First-principles data

α-cristobalite SiO2(101) terminated by 4.9 non-geminal single silanol groups per nm², reaction O-Co(iPr-amd)* + H2 → O-CoH* + HiPr-amd (co-reactant's ligand exchange; following O-H* + Co(iPr-amd)2 → O-Co(iPr-amd)* + HiPr-amd; the grafted Co is bonded to one O and one OH of the surface; iPr-amd = N,N'-diisopropylacetamidinato), 1.63 nm² cell
functional: transition-state theory on rev-vdW-DF2//r2SCAN+rVV10
remark: r2SCAN+rVV10 missed its lab check on barriers; the products lie above the transition state; the reference surface isn't in its lowest form; the reference surface relaxed to a lower form
log10 of the rate of crossing the barrier in s⁻¹ (from the gas at 1 Torr, per free site, 100 °C): -2.7
log10 of the rate of crossing the barrier in s⁻¹ (from the gas at 1 Torr, per free site, 200 °C): -1.4
log10 of the rate of crossing the barrier in s⁻¹ (from the gas at 1 Torr, per free site, 300 °C): -0.5
log10 of the rate of crossing the barrier in s⁻¹ (from the gas at 1 Torr, per free site, 400 °C): 0.1